Simulation summary

crystal & symmetry & system & functional & remark & result \\
\hline
amorphous Ga2O3 & - & O atom (bonded to 3 Ga; 2.65 Å from the defect) at an O vacancy (charge +2; the missing O was bonded to 4 Ga; nearest metals Ga at 2.1 Å, Ga at 2.1 Å, Ga at 2.3 Å, Ga at 2.4 Å and Ga at 3.1 Å) & HSE06 on r2SCAN geometries & such values missed their lab check; a learned potential made the glass & ¹⁷O C_Q 6.21 MHz \\
non-crystalline SrTiO$_{3}$ & - & reaction Ti-O + HF → Ti-F + H-O of one molecule with one Ti-O bond, at one 1.8 Å bond picked as typical, with the attacked Ti bonded to 4 O, and the leaving O to 1 Ti and 4 Sr at angles of 83°, 86°, 106° and 120° to the bond & r2SCAN+rVV10 & a learned potential made the glass & calculated gamma-point energy gap of the simulation cell before exposure to the molecule 3.48 eV \\
Ni interface diffusion at the Rh(111) ∥ α-Al$_{2}$O$_{3}$(0001) CSL interface (Al-terminated) & - & matched at 3:1 surface cells, rotated by 30°, Al2O3 strained by -2.2% and -2.2% & GGA-PBEsol & the same calculation in r2SCAN missed its lab check; an idealized interface; the cell's two interfaces act on each other across the thin layer & energy of substitutional Ni relative to the lowest-energy Ni configuration there 0.00 eV; energy of substitutional Ni paired with an Rh-site vacancy, relative to the lowest-energy Ni state there 1.04 eV; ΔE of the Ni interstitial or interstitialcy vs. the most stable Ni configuration there 1.54 eV \\
hydroxylated m-HfO$_{2}$($\bar{1}$11) with 2.3 terminal OH, 2.3 bridging OH and 2.3 H$_{2}$O per nm² & - & N atom (in C12H33HfN4; bonded to H, 2 C and Hf) of reacted Hf(NEtMe)4 (turned into C12H33HfN4 (with H from the slab, on Hf and O)), coverage 0.76 per nm² & PBEsol ΔSCF on r2SCAN+rVV10 geometries & its lab check passed, but had no case like this; other products may be lower & N 1s binding energy (referenced to the vacuum level of the adsorbate-free surface, calibrated to one measured line) 404.62 eV \\
an O vacancy with added 2 H near the interface of orthorhombic Hf0.5Zr0.5O2(100) on amorphous Al2O3 & - & 0.0 Å into the amorphous Al2O3 from interface 1 & r2SCAN meta-GGA & one site in one model; a lower structure may be missing; the passivant doesn't stay bonded at the defect; a nearby site is lower; a lower state of another sort isn't counted; its depth differs with its charge; not checked against measurements & binding energy (positive if bound) relative to 2 separate atoms of interstitial H 6.5 Å into the orthorhombic Hf0.5Zr0.5O2 (Fermi level at the VBM of orthorhombic Hf0.5Zr0.5O2) 0.38 eV \\
uncovered (110) face of molybdenum & - & band of the C-C stretch of CH3 bonded to C (mixed with the rock of CH3 bonded to C; symmetric N-C stretch of CH bonded to two C and N; the highest in wavenumber of 3 such; one mode per cell) at the reacting site after the step SiH3(NiPr2) → SiH3* + NiPr2*, 1.1 nm² cell & rev-vdW-DF2 & the product may have lower forms & mean length of the bonds involved in the stretch 1.532 Å \\
one C atom on free-standing graphene with a divacancy whose 4 rim atoms are replaced by N and O in turn & - & - & r2SCAN+rVV10 & only between two bound sites, not for getting free; assumes that the spin changes freely; leaving the opening costs more; changing places with one of the sheet's atoms may be far easier & zero-point energy correction to the permeation barrier from the adsorption site 0.01 eV \\
MgO & Fm-3m & Al on Mg's site next to a vacancy of Mg, in its lowest form at each charge & HSE06 hybrid DFT & the supercell may bias an open shell's anisotropy; not checked against measurements & Fermi level above E$_{V}$ at which the stable charge state changes between 0 and -1, for a hydrostatic volume change of -1.5% 0.741 eV; Fermi level above E$_{V}$ at which the stable charge state changes between 0 and -1, for a hydrostatic volume change of +1.5% 0.728 eV; (0/-1) transition level above the valence band maximum under -2% biaxial (001) in-plane strain, for the lowest-energy orientation 0.679 eV; (0/-1) transition level above the valence band maximum under +2% biaxial (001) in-plane strain, for the lowest-energy orientation 0.693 eV; ε(0/-1) − E$_{VBM}$ for the lowest-energy orientation under [110] uniaxial stress at -1% strain 0.695 eV; ε(0/-1) − E$_{VBM}$ for the lowest-energy orientation under [110] uniaxial stress at +1% strain 0.692 eV \\
gas-phase reaction Hf(N(CH3)2)3Cp + cyclo[CH2SiH2CH2SiH2] → Hf(CH2SiH2CH2SiH2(cyclo[CHCHCHCHCH]))(N(CH3)2)3 & - & second reactant: a molecular model of a carbosilane ring of two Si; surface modeled: a low-k organosilicate & r2SCAN-D4//ωB97X-D3(BJ) & not checked against measurements; another of the model's groups binds in the highest saddle, which may lie too low & 298 K activation enthalpy for the singlet channel measured from the separated-reactant asymptote 184.6 kJ mol⁻¹ \\
reaction Ru(dmpd)2* → Ru(CH3C(CH)CHC(CH2)CH3)(dmpd)* + H* on Ru(0001) precovered with 7.5 O per nm² & - & 1.59 nm² cell, dmpd: 2,4-dimethylpentadienyl & harmonic transition-state theory on r2SCAN+rVV10//rev-vdW-DF2 & the same calculation in rev-vdW-DF2 missed its lab check on clean surfaces' barriers; any barrier to entering the layer is left out; may be too fast, as any rise to the separated fragments isn't counted & log10 of the probability of reaction per impinging gas molecule at 300 °C, provided the layer does not block it 0.0 \\
wurtzite ZnO with Na on 16.7% of the cation sites and Ga on 16.7% of the cation sites & - & stress-free, one quasi-random Zn32Na8Ga8O48 cell, uniform polarization reversal through the layered hexagonal structure & HSE06 on r2SCAN+rVV10 geometries & not checked against measurements & polarisation switching barrier 88.8 meV per formula unit \\
a-In–Ga–Zn–O with cation ratio In:Ga:Zn = 1:3:6 & - & Zn atom (bonded to 4 O; 3.40 Å from the defect) at interstitial H (charge -1; as a hydroxyl; nearest metals Zn at 2.5 Å, Zn at 2.6 Å, In at 2.7 Å, In at 2.8 Å and In at 3.1 Å) & LAK on r2SCAN geometries & such values missed their lab check; a learned potential made the glass; metals trap two of the electrons, and in HSE06 such forms are almost never as stable as charge +1 & ⁶⁷Zn quadrupole coupling C_Q (eQV_zz/h) -17.1 MHz \\
Si$_{3}$N$_{4}$ on the polar planes of Al$_{0.25}$Ga$_{0.75}$N & - & Ga atom (bonded to 3 N at 1.95 to 2.07 Å and 1 Si at 2.40 Å; 1.8 Å from the defect's centre; 0.6 Å into the Al0.25Ga0.75N from the interface at the metal face (0001) of Al0.25Ga0.75N) at an N vacancy (charge -1; 1.2 Å into the amorphous Si3N4 from the interface at the metal face (0001) of Al0.25Ga0.75N) in a stack & HSE06 ΔSCF & atoms' shifts narrowly missed their lab check; one small model of the interface & Ga 2p core-level shift relative to the mean binding energy inside defect-free Al$_{0.25}$Ga$_{0.75}$N -0.70 eV \\
a free-standing (0001) film of 6 cation layers cut from wurtzite (P63mc) AlN & - & 2×2 cell, with 1 × (Cl⁻ added on the positive face and H⁺ added on the negative face) per 33 Å² cell, faces named by its polarization as cut & r2SCAN+rVV10 & not checked against measurements; the film left that phase as it relaxed, and what it became depends on the search & out-of-plane distance between metal-ion layers 1 and 2, numbered from the positively poled face 2.377 Å; out-of-plane distance between metal-ion layers 2 and 3, numbered from the positively poled face 2.734 Å; out-of-plane distance between metal-ion layers 3 and 4, numbered from the positively poled face 2.433 Å; out-of-plane distance between metal-ion layers 4 and 5, numbered from the positively poled face 2.731 Å; out-of-plane distance between metal-ion layers 5 and 6, numbered from the positively poled face 2.375 Å \\
NbC & Fm$\bar{3}$m & nickel diffusion by exchange with a vacancy, on C's site, paired with a vacancy of C & optB86b-vdW on r2SCAN geometries & not checked against measurements; activation energies built on it missed their lab check & migration energy for three-dimensional diffusion 2.58 eV; E$_{saddle}$,max (solute hops) − E$_{min}$ (solute–vacancy pair) 1.92 eV \\
a-GaZnO (Ga:Zn = 2:1) & - & O atom (bonded to 2 Ga; 3.48 Å from the defect) at an O vacancy (charge +2; the missing O was bonded to 3 Ga; nearest metals Ga at 1.7 Å, Ga at 1.9 Å, Ga at 2.5 Å, Ga at 3.3 Å and Zn at 3.3 Å) & HSE06 on r2SCAN geometries & such values missed their lab check; a learned potential made the glass; includes a lasting rearrangement of the glass & ¹⁷O C_Q -5.90 MHz \\